DFT results

We ran rev-vdW-DF2 on the reaction Al(Me-amd)* → Al* + Me-amd* on Al-terminated Ni2Al3(10-11) (Me-amd: N,N'-dimethylacetamidinate) and found that its Al-N bond length in the transition state (breaking bond) is 3.31 angstrom, its absolute value of the transition-state imaginary frequency, frozen slab is 107 cm⁻¹, its q_ads(TS), net Bader charge is -2.38 e and its change in forward activation energy on including zero-point energy is -0.04 eV. We ran rev-vdW-DF2 on the reaction Al(N(CH3)2)Cl* → AlCl* + N(CH3)2* on Al/Cu-terminated η2-CuAl(001) (axes b < c < a) and found that its Al-N bond length in the transition state (breaking bond) is 3.42 angstrom, its absolute value of the transition-state imaginary frequency, frozen slab is 67 cm⁻¹, its q_ads(TS), net Bader charge is -1.04 e and its change in forward activation energy on including zero-point energy is -0.07 eV.